ZnF2 (C2/m)
functional: r²SCAN
density: 4.78 g/cm³
energy above competing phases: 30 meV/atom
cohesive energy: 3.64 eV/atom
experiment: ZnF2 (P42/mnm): cohesive energy 3.63 eV per atom (heats of formation); ZnF2 (phase not stated): density 4.95 g/cm³ (tetragonal)

BaAg₂Se₂ (Pnma, no. 62)
functional: r2SCAN+rVV10
density: 6.67 g/cm³
energy above competing phases: -10 meV/atom
cohesive energy: 3.84 eV/atom

ScCrC₂ (Pmmn, no. 59)
functional: r²SCAN
density: 4.87 g/cm³
energy above competing phases: 20 meV/atom
cohesive energy: 6.05 eV/atom
states at Fermi level: 0.18 per eV per atom

Na₂O₂ (P6₃/mmc, no. 194)
functional: r²SCAN
density: 2.65 g/cm³
energy above competing phases: 15 meV/atom
cohesive energy: 3.14 eV/atom
experiment: Na2O2 (P-62m): density 2.55 g/cm³ (293 K)

Y8C3I10 (C2/m)
functional: r2SCAN+rVV10
density: 5.35 g/cm³
energy above competing phases: 22 meV/atom
cohesive energy: 4.74 eV/atom
states at Fermi level: 0.24 per eV per atom

perovskite BaZrS3 (Pnma)
functional: r²SCAN
density: 4.29 g/cm³
energy above competing phases: -26 meV/atom
cohesive energy: 5.46 eV/atom

Tl₄CdI₂Br₄ (P4/mnc, no. 128)
functional: r2SCAN+rVV10
density: 6.88 g/cm³
energy above competing phases: 17 meV/atom
cohesive energy: 2.67 eV/atom

YCoH4 (Cmcm)
functional: r²SCAN
density: 5.12 g/cm³
energy above competing phases: -35 meV/atom
cohesive energy: 3.56 eV/atom

wurtzite LiF (P63mc)
functional: r2SCAN+rVV10
density: 2.21 g/cm³
energy above competing phases: 44 meV/atom
cohesive energy: 4.41 eV/atom
experiment: LiF (Fm-3m): cohesive energy 4.35 eV per atom (single crystal); LiF (rock-salt, Fm-3m): density 2.6 g/cm³

Re₃Pt (P6₃/mmc, no. 194)
functional: GGA-PBE
density: 20.93 g/cm³
cohesive energy: 7.51 eV/atom
states at Fermi level: 0.29 per eV per atom

Cs2KBi (P63/mmc)
functional: r2SCAN+rVV10
density: 4.13 g/cm³
energy above competing phases: 11 meV/atom
cohesive energy: 1.79 eV/atom

Li₂MgZnGa₂ (I4₁/amd, no. 141)
functional: r²SCAN
density: 4.30 g/cm³
cohesive energy: 2.22 eV/atom
states at Fermi level: 0.164 per eV per atom

NbO(PO4) (P42/mbc)
functional: r²SCAN
density: 3.37 g/cm³
energy above competing phases: 63 meV/atom
cohesive energy: 6.06 eV/atom

PdZrTe₄ (Pc, no. 7)
functional: r²SCAN
density: 6.51 g/cm³
energy above competing phases: 77 meV/atom
cohesive energy: 3.77 eV/atom
states at Fermi level: 0.16 per eV per atom

KPd₃Bi₄ (P3̄m1, no. 164)
functional: r²SCAN
density: 9.15 g/cm³
cohesive energy: 3.10 eV/atom
states at Fermi level: 0.441 per eV per atom

HfS2 (P-3m1)
functional: r²SCAN
density: 5.70 g/cm³
energy above competing phases: -96 meV/atom
cohesive energy: 5.89 eV/atom
experiment: density 6.03 g/cm³